First-principles data

m-zirconia, (H_i + H_i) complex, charge +1, spin 1/2, about C1 symmetry, nucleus: Zr with 7 O at 2.05 to 2.29 Å, 3.32 Å from the atom with the most spin; DD-PBE0 on HSE06 geometries (remark: not checked against measurements; this charge is never the stable one); ⁹¹Zr quadrupole coupling constant CQ -21.7 MHz